When the Si + Zn system (two neutral atoms in free space) (pair energy minus the sum of the isolated-atom energies, lowest state found) is calculated with scalar-relativistic Hartree-Fock (remark: not checked against measurements), the interaction energy at a separation of 1.1 Å is 41.32 eV, the interaction energy at a separation of 1.2 Å is 28.16 eV, the interaction energy at a separation of 1.3 Å is 19.44 eV, the interaction energy at a separation of 1.4 Å is 13.46 eV, the interaction energy at a separation of 1.5 Å is 9.247 eV and the interaction energy at a separation of 1.6 Å is 6.246 eV.
When Lu-doped monoclinic HfO2 (P21/c) with Lu on 18.8% of cation sites and charge-compensating vacancies on 4.69% of O sites (fully relaxed, single Hf26Lu6O61 SQS) is calculated with DFT-r2SCAN (remark: not checked against measurements; the polar phase is strongly distorted; a more distorted form of the stress-free polar phase is lower), the E − E_Pca2_1 is -31.5 meV per formula unit.